DFT results

At the r2SCAN+U level, CuFeCrO4 (P4122, no. 91) shows a formation enthalpy of -1.64 eV atom⁻¹.

At the r2SCAN meta-GGA level, TlOs(SO4)2 (C2/m, no. 12) shows a formation enthalpy of -1.19 eV atom⁻¹.

According to r2SCAN+rVV10, YSnTe (P4/nmm, no. 129) has a formation enthalpy of -1.15 eV atom⁻¹.

According to r2SCAN meta-GGA, beta1-Cu3Al (Fm-3m, no. 225) has a formation enthalpy of -0.18 eV atom⁻¹. Experimentally, Cu3Al (phase not stated) has a formation enthalpy of -16.8 kcal/mol (298 K).

According to r2SCAN+rVV10, C8H5BrN2S (P-1, no. 2) has a formation enthalpy of 0.09 eV atom⁻¹.

According to r2SCAN meta-GGA, CoPt2 (Pnma) has a formation enthalpy of -0.12 eV atom⁻¹.

At the r2SCAN+rVV10 level, CaPu3Br8 (R-3m, no. 166) shows a formation enthalpy of -1.89 eV atom⁻¹.

According to r2SCAN meta-GGA, HfZr2Rh3 (Immm, no. 71) has a formation enthalpy of -0.91 eV atom⁻¹.

According to r2SCAN meta-GGA, Pd5AgZn6 (Cmmm, no. 65) has a formation enthalpy of -0.49 eV atom⁻¹.

At the r2SCAN meta-GGA level, Zr2MoGe6 (C222, no. 21) shows a formation enthalpy of -0.36 eV atom⁻¹.

At the r2SCAN+rVV10 level, FrZnBr3 (C2/m, no. 12) shows a formation enthalpy of -1.46 eV atom⁻¹.

At the r2SCAN meta-GGA level, CaAuGa (P-6m2, no. 187) shows a formation enthalpy of -0.75 eV atom⁻¹.